compound; space group; case; method; remark; calculated bandgap energy [eV]
barium strontium lead telluride Ba₂SrPbTe₄; #10; on the lattice of Ba2SrCaTe4; DFT-HSE06; -; 2.60
TaTi₂S₄Se₂; #156; on the lattice of TaHf2S4Se2; r2SCAN-L; -; 0.00
Pb₂In₂S₃Po₂; #164; -; DFT-HSE06; -; 0.26
C₈H₁₈N₄O₆; #14; at 0.5 GPa; DD-PBE0; -; 7.37
MgAg2TeSe4; Imma; -0.5% biaxial strain in the (010) plane; DFT-PBEsol; -; 0.00
C₂H₆N₁₀S₂; #2; at 6 GPa; DD-PBE0; -; 3.45
ZrGeO₄; #125; +2% biaxial strain in the (001) plane, other dimensions held; DFT-HSE06; -; 5.18
chromium tantalum zirconium boride CrTa₄ZrB₆; #10; -; OFR2; -; 0.00
titanium vanadium platinum nitride Ti₂VPtN; #123; -1% biaxial strain in the (110) plane; vdW-DF-C09; -; 0.00
Tl4HClBr2; P2/m; -; DFT-HSE06; -; 1.87
SrSnNb2O6; R3m; at 4 GPa; DFT-r2SCAN; -; 0.00
LiAg2TaSe4; I-4; -; r2SCAN0; -; 2.89
barium nickel iridium silicide BaNiIrSi₂; #119; on the lattice of BaPtIrSi2; DFT-PBEsol; -; 0.00
magnesium bismuth oxide MgBi₂O₄; #12; at 4.5 GPa; r2SCAN0+SOC; -; 3.84
Mg₂CdS₂Te; #36; +4.5% biaxial strain in the (001) plane, other dimensions held; DFT (LDA); -; 1.65
TaPt₂S₄Te₂; #12; +1.5% biaxial strain in the (001) plane; DFT-r2SCAN; -; 0.00
Sb₄GaAs₅; #82; on the lattice of In4GaAs5; MGGAC; -; 0.00
plutonium oxide PuO; #166; +0.8% uniaxial strain along [1-100]; PBEsol+SOC; doubtful; 0.00
SnSiO4; P321; -; rSCAN; -; 3.00
intermetallic LuNiIn₂; #63; +1.2% biaxial strain in the (001) plane; SG4; -; 0.00
cesium magnesium tin selenide Cs₂MgSnSe₄; #121; -; DFT-HSE06; -; 2.93
intermetallic MnAu₂Ag₆; #2; -; DFT (LDA); -; 0.00
potassium sodium thallium chloride KNaTl₂Cl₈; #82; -; DD-r2SCANH; -; 4.88
Ti3VCrN5; R3m; +2% biaxial strain in the (0001) plane; DFT-r2SCAN; -; 0.00
zirconium molybdenum carbide Zr₃MoC₄; #139; -; HISS; -; 0.00
tungsten molybdenum rhenium sulfide WMo₂ReS₈; -; 2D form, +1% uniaxial strain along a shortest lattice vector; r2SCAN+rVV10; -; 0.00
ordered TiS₀.₅Se₁.₅; #25; -; TM; -; 0.00
Pt5S2Se4Te4; P3m1; -; DFT (LDA); -; 0.00
BaBF₅; #31; +1.5% biaxial strain in the (001) plane; HSE03; -; 9.43
SiGe8C; R3m; -; DFT-PBEsol; -; 0.00
strontium iron sulfide SrFe₂S₆; #162; -; DFT (LDA); -; 0.00
SnCl₂F; #139; at 2 GPa; DFT-PBEsol; -; 0.69